Calculated properties

We ran HSE on the Zr₂Sn (101) surface in #140 (t_film = 8.7 Å) (remark: doubtful: it includes the strain energy of another functional's geometry) and found that its surface energy γ is 1.62 J/m^2.
When the L10 CoNi (110) surface in #123 (t_film = 6.9 Å) is calculated with SevenNet-l3i5 (machine-learned potential), the surface energy γ is 2.68 J/m^2.